Computed values

Calculations on Sc4SrO6 [C2/m] with r²SCAN, for the best-conducting or the mean polarisation yield an energy of the lowest-lying plasmon mode for the most conducting or the mean polarization of 2.34 eV.
Calculations on SnAl3Cu9 [P-43m] with r²SCAN, for the best-conducting or the mean polarisation yield an energy of the lowest-lying plasmon mode for the most conducting or the mean polarization of 15.27 eV.
Calculations on Sc4SbSeBr4 [P2/m] with r²SCAN, for the best-conducting or the mean polarisation (remark: above a zero of ε1 at 1.61 eV that is too damped to count) yield an energy of the lowest-lying plasmon mode for the most conducting or the mean polarization of 10.54 eV.
With r²SCAN, for the best-conducting or the mean polarisation, we obtain for Al3Ni4Si5 [P-43m] an energy of the lowest-lying plasmon mode for the most conducting or the mean polarization of 1.81 eV.
Calculations on Ba3LaZr2Ti2N8 [Pm] with r²SCAN+rVV10, for the best-conducting or the mean polarisation yield an energy of the lowest-lying plasmon mode for the most conducting or the mean polarization of 1.07 eV.
With r²SCAN, for the best-conducting or the mean polarisation, we obtain for SnCr3S8 [R-3m] (remark: above a zero of ε1 at 0.84 eV that is too damped to count) an energy of the lowest-lying plasmon mode for the most conducting or the mean polarization of 20.40 eV.
With r²SCAN+rVV10, for the best-conducting or the mean polarisation, we obtain for BiInK [P4/nmm] (remark: above a zero of ε1 at 1.11 eV that is too damped to count) an energy of the lowest-lying plasmon mode for the most conducting or the mean polarization of 10.05 eV.
With r²SCAN, for the best-conducting or the mean polarisation, we obtain for BiY4O4Te [P4/mmm] an energy of the lowest-lying plasmon mode for the most conducting or the mean polarization of 1.66 eV.
Calculations on ZrSc6Te9 [P-31m] (wavelength: 633, thickness: 10) with r²SCAN, for the best-conducting or the mean polarisation (remark: above a zero of ε1 at 1.26 eV that is too damped to count) yield an energy of the lowest-lying plasmon mode for the most conducting or the mean polarization of 16.45 eV.
With r²SCAN, for the best-conducting or the mean polarisation, we obtain for Cu2Nd14P6S7 [Pmmm] (remark: above a zero of ε1 at 1.96 eV that is too damped to count) an energy of the lowest-lying plasmon mode for the most conducting or the mean polarization of 15.77 eV.
Calculations on Mg4Cu20CdZn15 [R-3m] with r²SCAN, for the best-conducting or the mean polarisation (remark: above a zero of ε1 at 2.36 eV that is too damped to count) yield an energy of the lowest-lying plasmon mode for the most conducting or the mean polarization of 12.94 eV.
Calculations on Hg2PoF5 [P41212] with r²SCAN, for the best-conducting or the mean polarisation yield an energy of the lowest-lying plasmon mode for the most conducting or the mean polarization of 2.17 eV.